Simulation summary

[harmonic transition-state theory on optB88-vdW//rev-vdW-DF2] reaction Ni(EtCp)2* → Ni(EtCp)* + (EtCp)* on Ni/Si-terminated NiSi(111) (remark: the same calculation in rev-vdW-DF2 missed its lab check on barriers; only an estimate, as no saddle converged): log10 of the forward rate constant in s⁻¹ (200 °C) = 4.8, log10 of the forward rate constant in s⁻¹ (300 °C) = 6.1, log10 of the forward rate constant in s⁻¹ (400 °C) = 7.0, log10 of the backward rate constant in s⁻¹ (300 °C, per site at unit coverages) = -17.4, log10 of the reaction probability per collision from the gas (300 °C) = 0.0
[harmonic transition-state theory on optB88-vdW//rev-vdW-DF2] surface reaction cyclo[CH₂CH₂CH₂CH₂CH](ads) → cyclo[CH₂CH₂CH₂CHCH](ads) + H(ads) on Ir(211) (remark: the same calculation in rev-vdW-DF2 missed its lab check on barriers): log10 of the forward rate constant in s⁻¹ (200 °C) = 13.0, log10 of the forward rate constant in s⁻¹ (300 °C) = 13.0, log10 of the forward rate constant in s⁻¹ (400 °C) = 13.0, log10 of the backward rate constant in s⁻¹ (300 °C, per site at unit coverages) = 4.7
[harmonic transition-state theory on RPBE//rev-vdW-DF2] reaction Mo(PhEt)2* → Mo(cyclo[C(CHCH3)CHCHCHCHCH])(PhEt)* + H* on Mo(110) precovered with 9.1 H per nm², 1.75 nm² cell, PhEt: ethylbenzene (remark: may be too fast, as any rise to the separated fragments isn't counted; the reactant is unbound in this method, so this means little): log10 of the forward rate constant in s⁻¹ (200 °C) = 10.5, log10 of the forward rate constant in s⁻¹ (300 °C) = 11.0, log10 of the forward rate constant in s⁻¹ (400 °C) = 11.3
[harmonic transition-state theory on RPBE//rev-vdW-DF2] the reaction CH2OH* → HCHO* + H* on Al/Ir-terminated IrAl(110): log10 of the forward rate constant in s⁻¹ (200 °C) = 8.7, log10 of the forward rate constant in s⁻¹ (300 °C) = 9.4, log10 of the forward rate constant in s⁻¹ (400 °C) = 9.9, log10 of the backward rate constant in s⁻¹ (300 °C, per site at unit coverages) = 6.6
[harmonic transition-state theory on optB88-vdW//rev-vdW-DF2] the reaction CHCHC* → CCHC* + H* on Si/Ti-terminated C54-TiSi2(131) (axes a < b < c) (remark: the same calculation in rev-vdW-DF2 missed its lab check on barriers): log10 of the forward rate constant in s⁻¹ (200 °C) = 4.0, log10 of the forward rate constant in s⁻¹ (300 °C) = 5.6, log10 of the forward rate constant in s⁻¹ (400 °C) = 6.7, log10 of the backward rate constant in s⁻¹ (300 °C, per site at unit coverages) = 7.2
[harmonic transition-state theory on RPBE//rev-vdW-DF2] breakdown of surface-bound Al(N(CH₃)₂)I2 into AlI₂ and N(CH₃)₂ adsorbates on the aluminum-terminated (110) face of γ-phase TiAl: log10 of the forward rate constant in s⁻¹ (200 °C) = 6.3, log10 of the forward rate constant in s⁻¹ (300 °C) = 7.5, log10 of the forward rate constant in s⁻¹ (400 °C) = 8.4, log10 of the backward rate constant in s⁻¹ (300 °C, per site at unit coverages) = 8.1, log10 of the reaction probability per collision from the gas (300 °C) = -0.3
[harmonic transition-state theory on r2SCAN+rVV10//rev-vdW-DF2] CoH(PF₃)* → Co(PF₃)* + H* on Al/Co-terminated CoAl(110) (remark: the same calculation in rev-vdW-DF2 missed its lab check on barriers; a ligand is bound by another atom than usual; the energy of spin polarization is rev-vdW-DF2's; the program warned about an electronic state; may be too high, as its change with spin is borrowed; the slab's lower magnetic state isn't used): log10 of the forward rate constant in s⁻¹ (200 °C) = 11.0, log10 of the forward rate constant in s⁻¹ (300 °C) = 11.5, log10 of the forward rate constant in s⁻¹ (400 °C) = 11.8
[harmonic transition-state theory on optB88-vdW//rev-vdW-DF2] the reaction CHCHCHCHCCHC* → CCHCHCHCCHC* + H* on Rh(111) (remark: the same calculation in rev-vdW-DF2 missed its lab check on barriers): log10 of the forward rate constant in s⁻¹ (200 °C) = 8.8, log10 of the forward rate constant in s⁻¹ (300 °C) = 9.6, log10 of the forward rate constant in s⁻¹ (400 °C) = 10.2, log10 of the backward rate constant in s⁻¹ (300 °C, per site at unit coverages) = 7.8
[harmonic transition-state theory on rev-vdW-DF2] conversion of cyclo[CH(SiI₃)CHCHCHCH]* to cyclo[CH(SiI₂)CHCHCHCH]* + I* over RhSi(011) (MnP prototype, Si-terminated, axes b < a < c) (remark: this method missed its lab check on barriers; the barrier may be too low, as DFT didn't follow the whole path): log10 of the forward rate constant in s⁻¹ (200 °C) = 6.6, log10 of the forward rate constant in s⁻¹ (300 °C) = 7.7, log10 of the forward rate constant in s⁻¹ (400 °C) = 8.5, log10 of the backward rate constant in s⁻¹ (300 °C, per site at unit coverages) = -11.4, log10 of the reaction probability per collision from the gas (300 °C) = 0.0
[harmonic transition-state theory on optB88-vdW//rev-vdW-DF2] reaction CoCl* → Co* + Cl* on Co/Si-terminated CoSi(100) precovered with 15.4 Si per nm², in-plane cell area 1.17 nm² (remark: the same calculation in rev-vdW-DF2 missed its lab check on clean surfaces' barriers; the surface itself rearranges; the layer rearranges into a higher form than its reference, and a lower one may exist): log10 of the forward rate constant in s⁻¹ (200 °C) = 13.0, log10 of the forward rate constant in s⁻¹ (300 °C) = 13.0, log10 of the forward rate constant in s⁻¹ (400 °C) = 12.9, log10 of the backward rate constant in s⁻¹ (300 °C, per site at unit coverages) = 1.7
[harmonic transition-state theory on RPBE//rev-vdW-DF2] the reaction Al(N(CH3)3)* → Al* + N(CH3)3* on Co(0001): log10 of the forward rate constant in s⁻¹ (200 °C) = 3.3, log10 of the forward rate constant in s⁻¹ (300 °C) = 5.1, log10 of the forward rate constant in s⁻¹ (400 °C) = 6.3, log10 of the backward rate constant in s⁻¹ (300 °C, per site at unit coverages) = 12.9
[harmonic transition-state theory on rev-vdW-DF2] bond scission in MoO₂(NH₃)Cl₂* to give MoO₂Cl₂* and NH₃* on a β-Mo₂N(001) slab terminated by Mo and N atoms (remark: this method missed its lab check on barriers): log10 of the forward rate constant in s⁻¹ (200 °C) = 4.7, log10 of the forward rate constant in s⁻¹ (300 °C) = 6.3, log10 of the forward rate constant in s⁻¹ (400 °C) = 7.5